{"compound": "reaction Cu(CH3CH(CH2)CH3)* + H* → Cu* + CH3CH(CH3)CH3* on Al/Cu-terminated θ-CuAl2(101)", "method": "RPBE//rev-vdW-DF2", "remark": "this method puts whole depositions too far uphill; a bond is so stretched that an adsorbate may be little more than its pieces", "energy of reaction with all species adsorbed separately [eV]": -0.81}
{"compound": "MoF₆_ads + Si(CH₃)₃_ads → MoF₅_ads + SiF(CH₃)₃_ads over Mo(110)", "method": "r2SCAN+rVV10//rev-vdW-DF2", "remark": "this method puts whole depositions too far uphill; an adsorbed state has a lower form, perhaps behind a barrier", "energy of reaction with all species adsorbed separately [eV]": -1.24}
{"compound": "SiH₂I₂* → SiH₂I* + I* step on CoSi₂(111) with Si termination and 3.4 EtCp per nm² preadsorbed", "system": "slab cell with a surface area of 1.49 nm²", "method": "rev-vdW-DF2", "remark": "not checked against measurements; the layer rearranges into a higher form than its reference, and a lower one may exist; the layer has a lower arrangement that the search missed", "energy of reaction with all species adsorbed separately [eV]": -0.76}
{"compound": "elementary step HCOOH* + F* ⟶ HCOO* + HF* on F-precovered Rh(111) at 9.9 F per nm²", "system": "slab cell with a surface area of 1.01 nm²", "method": "RPBE//rev-vdW-DF2", "remark": "not checked against measurements; an adsorbed state may be short-lived", "energy of reaction with all species adsorbed separately [eV]": -0.53}
{"compound": "reaction Hf(HN(CH3)2)(N(CH3)2)3N* → Hf(N(CH3)2)3N* + HN(CH3)2* on Hf/N-terminated HfN(100)", "method": "r2SCAN+rVV10//rev-vdW-DF2", "remark": "this method puts whole depositions too far uphill", "energy of reaction with all species adsorbed separately [eV]": -0.29}
{"compound": "dissociation of adsorbed HI into adsorbed H and I on Ir(111) with 7.8 preadsorbed Cl atoms per nm²", "system": "slab cell with a surface area of 1.03 nm²", "method": "r2SCAN+rVV10//rev-vdW-DF2", "remark": "not checked against measurements; the layer rearranges into a higher form than its reference, and a lower one may exist; the search may have missed a lower arrangement of the layer", "energy of reaction with all species adsorbed separately [eV]": -0.79}
{"compound": "CH₂* + CH* formation from CH₂CH* on the (210) plane of HfSi with a terminating Si layer (unit cell edges b < c < a)", "method": "RPBE//rev-vdW-DF2", "remark": "not checked against measurements", "energy of reaction with all species adsorbed separately [eV]": 0.12}
{"compound": "I atom transfer from adsorbed AlH₂I to the Al-terminated NiAl(100) surface, leaving AlH₂*", "method": "rev-vdW-DF2", "remark": "this method puts whole depositions too far uphill", "energy of reaction with all species adsorbed separately [eV]": -0.30}
{"compound": "CHCHCHCHCH + O → CHCHCHCHC + OH reaction with all species adsorbed on Pt(111)", "method": "rev-vdW-DF2", "remark": "not checked against measurements", "energy of reaction with all species adsorbed separately [eV]": -0.07}
{"compound": "reaction Si₂H₆* → 2 SiH₃* on Si-terminated tetragonal MoSi₂(112) precovered with 16.9 F per nm²", "system": "slab cell with a surface area of 1.24 nm²", "method": "optB88-vdW//rev-vdW-DF2", "remark": "not checked against measurements; the surface itself rearranges; the layer rearranges into a higher form than its reference, and a lower one may exist; the layer has a lower arrangement that the search missed; may include a further rebuilding of the surface", "energy of reaction with all species adsorbed separately [eV]": 0.86}
{"compound": "reaction Al(EtCp)Cl2* → AlCl2* + (EtCp)* on Al/Ru-terminated RuAl(110)", "method": "rev-vdW-DF2", "remark": "this method puts whole depositions too far uphill; an adsorbate's ring lies on the surface, and has nearly left its metal", "energy of reaction with all species adsorbed separately [eV]": 0.04}
{"compound": "surface dissociation step HCN* + * → CN* + H* on Ni/Si-terminated NiSi(111)", "method": "r2SCAN+rVV10//rev-vdW-DF2", "remark": "not checked against measurements", "energy of reaction with all species adsorbed separately [eV]": 0.32}